Computed values

formula & case & functional & remark & ¹⁷O quadrupole coupling constant (C_Q) [MHz] & quadrupole asymmetry parameter η \\
\hline
amorphous indium gallium zinc oxide with an atomic ratio of In:Ga:Zn = 2:1:3 & O atom (neighbours Zn at 1.93 Å (which has 4 O), Zn at 2.01 Å (3 O), Zn at 2.07 Å (4 O), In at 2.21 Å (6 O); 3.2 Å from the defect) at interstitial H (charge -1; as H on metal; nearest metals Zn at 1.7 Å, Zn at 1.9 Å, Zn at 2.5 Å, Zn at 2.8 Å and Zn at 3.1 Å) & r2SCAN & such values missed their lab check; a learned potential made the glass; usually not the lowest form at this charge; includes a lasting rearrangement of the glass & 2.52 & 0.60 \\